{"compound": "Ni2Se3", "space_group": "P-31c", "system": "(2-1-14) surface plane, slab: large", "method": "RPBE", "ΔE_O (RPBE) [eV]": 1.55, "E_ads of OOH (RPBE) [eV]": 4.08, "DFT-RPBE adsorption energy of atomic oxygen minus that of OOH [eV]": -2.54}
{"compound": "Mg8Ni7RuRh8In8", "space_group": "I-4m2", "system": "(100) surface", "method": "RPBE", "ΔE_O (RPBE) [eV]": -0.18, "ΔE_N (RPBE) [eV]": -0.76, "difference in energy of adsorption (N minus O) at the GGA-RPBE level [eV]": -0.58}
{"compound": "Sc5Hg2B8", "space_group": "P-3m1", "system": "(0001) surface, slab: large", "method": "RPBE", "ΔE_O (RPBE) [eV]": 1.91}
{"compound": "PdSeBr", "space_group": "P42/mmc", "system": "(100) surface, slab: large", "method": "RPBE", "remark": "relaxed again to a volume 11% larger than its try's", "ΔE_O (RPBE) [eV]": 1.95, "E_ads of OOH (RPBE) [eV]": 4.09, "DFT-RPBE adsorption energy of atomic oxygen minus that of OOH [eV]": -2.14}